Calculated properties

| Crystal | Symmetry | System | Functional | Percentage ratio of third-order to harmonic forces under classical thermal sampling | Percentage contribution of four-phonon processes to the scattering of heat-carrying phonons | Percentage of lattice thermal conductivity from wave-like tunnelling |
|---|---|---|---|---|---|---|
| tetragonal MnSn$_{4}$Te$_{5}$ | #79 | at 300 K | r2SCAN+rVV10 | 25 | 21 | 28 |
| orthoferrite TmFeO$_{3}$ | - | at 600 K | r2SCAN+U | 20 | 18 | 26 |